reaction Ru(dmbd)(CO)3* → Ru(dmbd)(CO)2* + CO* on Ru(10-15) precovered with 5.9 CO per nm², 1.69 nm² cell, dmbd: 2,3-dimethylbutadiene; optB88-vdW//rev-vdW-DF2 (remark: the same calculation in rev-vdW-DF2 missed its lab check on clean surfaces' barriers; no saddle, and the path may rise further); barrier along the proposed path, relative to the adsorbed reactant 0.25 eV
reaction MoCp2Cl2* → MoCp2Cl* + Cl* on Mo(110) precovered with 11.4 O per nm², 1.75 nm² cell; RPBE//rev-vdW-DF2 (remark: the layer has a lower arrangement that the search missed; the barrier may be far too high, as the path may not begin at the reactant's lowest pose; the layer rearranges into a higher form than its reference, and a lower one may exist; no saddle was found on the path); barrier along the proposed path, relative to the adsorbed reactant 0.56 eV
reaction Al(hfac)(CH3)2* → Al(hfac)(CH3)* + CH3* on Al/Cu-terminated θ-CuAl2(101), hfac: hexafluoroacetylacetonate; RPBE//rev-vdW-DF2 (remark: the barrier may be far too high, as the top wasn't joined to the reactant; no saddle, as the path falls straight to the products; the reactant is unbound in this method, so this means little); barrier along the proposed path, relative to the adsorbed reactant 0.87 eV
the reaction BH3* → BH2* + H* on Ir(211) precovered with 3.7 B per nm², 1.09 nm² cell; RPBE//rev-vdW-DF2 (remark: a bond is so stretched that an adsorbate may be little more than its pieces; an adsorbed state may be short-lived; no saddle was found on the path; the top lies below the separated reactants or products); barrier along the proposed path, relative to the adsorbed reactant 0.13 eV